DFT results

Task: estimate the MACE-MPA-0 (machine-learned potential) result for Cd3HgS3Se in Cm.
Answer: K_0 47 GPa

Q: What does DFT-PBEsol give for ScTiGe4 in Amm2, #38?
A: The K_0 is 103 GPa.

Q: What does PET-OMat-S (machine-learned potential) give for VCr7 in I4/mmm?
A: The K_0 is 216 GPa.

Q: What does DFT-PBEsol give for TaV2Ru in F-43m, #216?
A: The K_0 is 242 GPa.

Q: What does PET-OMat-S (machine-learned potential) give for BeAg2SnTeS3 in P1, #1?
A: The K_0 is 51 GPa.

Q: What does PET-OMat-S (machine-learned potential) give for MgCdZnSe3 in Imm2, #44?
A: The K_0 is 48 GPa.

Q: What does PET-OMat-S (machine-learned potential) give for BaSr3Zn2 in P4mm?
A: The K_0 is 16 GPa.

Task: estimate the DFT-r2SCAN result for MnFe2MgN in P4/mmm, #123.
Answer: K_0 151 GPa